Computed values

Task: estimate the GGA-PBEsol result for PbSbAsO$_6$ (space group P-31c, trigonal) (remark: doubtful: the cell and its end members may not have kept one structure).
Answer: energy relative to the composition-weighted average of PbAs$_2$O$_6$ and PbSb$_2$O$_6$ in their P-31m forms 11.56 meV per atom

Q: What does CHGNet 0.3.0 (machine-learned potential) give for Cs2KScV2O8 (space group P3m1)?
A: The V/N is 18 Å³/atom.